First-principles data

CoTa3S6 (P6322, hexagonal)
functional: DFT (PBEsol)
formation energy per atom: -1.10 eV per atom